First-principles data

LAK on r²SCAN geometries gives an In atom (bonded to 6 O at 2.08 to 2.28 Å) in reduced-density amorphous InGaZnO₄ (ρ = 5.53 g cm⁻³) (pristine structure from quench run 2) (remark: such values missed their lab check, which had only other elements; a learned potential made the glass; the sign means little, as η is near 1) a ¹¹⁵In quadrupolar coupling constant C_Q of -155 MHz.